Calculated properties

According to HSE06, ordered Fe$_{3}$Al$_{0.5}$Ga$_{0.5}$Si$_{2}$ (P6/mmm, No. 191) has a calculated energy band gap of 0.00 eV.
At the PBEsol level, a neutral vacant Np site (Vac$_{Np}$) in monoclinic BaNpP$_{2}$O$_{8}$ (C2/c, monoclinic) (48-atom supercell) shows a M$_{tot}$ per cell of 5 Bohr magnetons and a largest local spin magnetic moment μ$_{spin}$ of 1.715 Bohr magnetons.
According to rMS-RPBEl, Nb substituting for Mo (site 2 of 4) in Ta2Mo3 (P4/mmm) (8.33% Nb) has a near-Fermi-level density of states (DOS, window half-width ≈ 0.4 eV) of 0.678 states/eV per atom.
At the r2SCAN+SOC level, rhombohedral Au$_{2}$CuSn (R3m, rhombohedral) (remark: doubtful: it includes the strain energy of another functional's geometry) shows a formation energy per atom of 0.00 eV atom⁻¹.
According to PBEsol, hexagonal LaZrNi$_{4}$Ga$_{2}$ (P$\bar{6}$m2, hexagonal) has an elastic stiffness constant C$_{33}$ of 149.6 GPa, an elastic stiffness constant C$_{44}$ of 30.53 GPa and a polycrystalline Poisson's ratio ν (Hill average) of 0.352.
At the HSE06 level, orthorhombic AgPS (Pnma, orthorhombic) shows a lattice parameter a of 12.02 Å, a cell parameter along the b axis of 3.546 Å, a cell length c of 5.916 Å, a ρ$_{calc}$ of 4.503 g cm⁻³, a mean distance to the closest neighbouring atom of 2.192 Å and a minimum interatomic distance of 2.066 Å.
According to HSE06, the (100) surface of Sr2Ti2Bi2OF2 (I4/mmm) (6.1 Å film) (remark: doubtful: this k-mesh is coarse for a metal) has a work function φ of 2.73 eV.
According to GAM, a neutral vacant Zr site (Vac$_{Zr}$) (7-fold site) in monoclinic Zr$_{2}$NiS$_{4}$ (Cm, monoclinic) (35-atom cell, μ$_{i}$ = μ$_{i}$(pure element)) (remark: doubtful: it includes the strain energy of another functional's geometry) has an E$_{f}$ of 4.32 eV.
According to r2SCAN, a (1 0 0)-oriented orthorhombic RaAg$_{2}$SiSe$_{4}$ surface (I222, orthorhombic) (film thickness 10.3 Å) (remark: doubtful: the cells may differ in a second way, such as a distortion that only some of them made, so their differences needn't come from the stated change) has an electron affinity (EA) of 3.81 eV.
At the r2SCAN+D3(BJ)-ATM level, an I-for-Te substitution (I$_{Te}$) (site 2 of 3) in monoclinic Mg$_{2}$Cd$_{2}$SeTe$_{3}$ (C2, monoclinic) (1 out of 12) shows a calculated largest spacing between adjacent energy levels near the Fermi level of 1.796 eV and a calculated electronic gap between occupied and empty levels of 0.000 eV.
According to HSE06, a (1 0 0)-oriented tetragonal NbRh$_{2}$Zn surface (I4/mmm, tetragonal) (film thickness 8.1 Å) has a calculated energy band gap of 0.00 eV.
According to r2SCAN, a neutral H interstitial (H$_{i}$) in rhombohedral CaCu$_{2}$Al (R$\bar{3}$m, rhombohedral) (32-atom cell, μ$_{i}$ = μ$_{i}$(pure element)) has an E$_{f}$ of -0.33 eV.
According to PBEsol, a (11$\bar{2}$0)-oriented rhombohedral Ba$_{2}$Pd$_{6}$GaAl surface (R$\bar{3}$, rhombohedral) (film thickness 6.6 Å) has a near-Fermi-level density of states (DOS, window half-width ≈ 0.2 eV) of 0.473 states/eV per atom.
According to TASK, a neutral O vacancy in Ti4C3O (Cmmm) (32-atom cell) has a near-Fermi-level density of states (DOS, window half-width ≈ 0.4 eV) of 0.282 states/eV per atom.
At the PBEsol+DMFT level, cubic Ni$_{15}$SiAl$_{16}$ (Fm$\bar{3}$m, cubic) shows a maximum dynamically screened moment of a d shell in the paramagnetic state of 0.051 Bohr magnetons and a maximum equal-time d-shell moment of 0.934 Bohr magnetons.
According to r2SCAN, a (1 0 0)-oriented tetragonal AgZnPS$_{4}$ surface (I$\bar{4}$, tetragonal) (film thickness 14.2 Å) has a mean distance to the closest neighbouring atom of 2.142 Å, a film thickness t from the outermost nuclear positions of 14.43 Å and a minimum interatomic distance of 1.973 Å.
At the r2SCAN level, Ta3NbW8 (Cm) shows an average distance d$_{avg}$ from Ta to the 8 nearest atoms of 2.795 Å and an average distance d$_{avg}$ from Nb to the 8 nearest atoms of 2.794 Å.
According to r2SCAN+SOC, a (0 1 0)-oriented orthorhombic In$_{2}$Te surface (Cmcm, orthorhombic) (film thickness 6.5 Å) has a surface energy per unit area of 0.30 J/m².
At the PBEsol level, a Zn-for-Al substitution (Zn$_{Al}$) in hexagonal NbNi$_{2}$Al (P6$_{3}$/mmc, hexagonal) (1 out of 8) (remark: doubtful: the average over energy may be far from the value at the Fermi level itself, and can even change the other way) shows a near-Fermi-level density of states (DOS, window half-width ≈ 0.4 eV) of 0.584 states/eV per atom.
According to optPBE-vdW, an Al-for-Zn substitution (Al$_{Zn}$) in tetragonal Sr$_{5}$Mg$_{4}$Zn (P4/mmm, tetragonal) (1 out of 4) (remark: doubtful: it includes the strain energy of another functional's geometry) has a substitution energy E$_{sub}$ of 0.06 eV.
At the HISS level, the (101) surface of Pt5PdZn4 (P4/mmm) (11.1 Å film) (remark: doubtful: it includes the strain energy of another functional's geometry) shows a surface energy per unit area of 1.89 J/m².
At the PBEsol level, the (11-20) surface of SrMnTeO6 (P312) (5.1 Å film) shows a largest local spin magnetic moment μ$_{spin}$ of 2.166 Bohr magnetons.
According to PBEsol, Mn8InCo15Si8 (F-43m) has a near-Fermi-level density of states (DOS, window half-width ≈ 0.4 eV) of 0.406 states/eV per atom, a near-E$_{F}$ spin polarization of 39.88 % and a largest local spin magnetic moment μ$_{spin}$ of 2.978 Bohr magnetons.
According to HSE06, MoCoGe4 (Pmc21) has a near-Fermi-level density of states (DOS, window half-width ≈ 0.4 eV) of 0.268 states/eV per atom.
At the r2SCAN level, hexagonal MgAuIn (P$\bar{6}$2m, hexagonal) shows a lattice parameter a of 7.779 Å and a cell length c of 3.449 Å.
At the PBEsol level, an Al-for-Cd substitution (Al$_{Cd}$) (site 2 of 6) in trigonal CdO (P3m1, trigonal) (1 out of 24) (remark: doubtful) shows a M$_{tot}$ per cell of 0.378 Bohr magnetons and a largest local spin magnetic moment μ$_{spin}$ of 0.009 Bohr magnetons.
According to r2SCAN+D4, a neutral vacant Cd site (Vac$_{Cd}$) (site 2 of 3) in monoclinic Cd$_{3}$Hg$_{2}$Te$_{5}$ (Cm, monoclinic) (30-atom cell, μ$_{i}$ = μ$_{i}$(pure element)) (remark: doubtful: it includes the strain energy of another functional's geometry) has an E$_{f}$ of 2.61 eV.
According to PBEsol, tetragonal ZrMnPt$_{2}$ (I$\bar{4}$m2, tetragonal) has an elastic stiffness constant C$_{12}$ of 191.9 GPa, an elastic stiffness constant C$_{13}$ of 150.3 GPa, an elastic stiffness constant C$_{33}$ of 253.8 GPa, an elastic stiffness constant C$_{44}$ of 98.54 GPa, a largest local spin magnetic moment μ$_{spin}$ of 3.480 Bohr magnetons and a polycrystalline Poisson's ratio ν (Hill average) of 0.326.
According to HSE06, orthorhombic AuAgIn$_{2}$Te$_{4}$ (Fmm2, orthorhombic) has a calculated energy band gap of 0.31 eV.
According to rMS-RPBEl, a (1 1 0)-oriented tetragonal La$_{3}$GaO surface (P4/mmm, tetragonal) (film thickness 5.3 Å) (remark: doubtful: it includes the strain energy of another functional's geometry) has a surface energy per unit area of 0.61 J/m².
At the r2SCAN level, the (001) surface of HfPd4Au4 (I4/mmm) (5.8 Å film) shows a surface energy per unit area of 1.72 J/m².
According to PET-OMat-S (machine-learned potential), Ti6BP2 (P-62m) has a bulk modulus B of 152 GPa.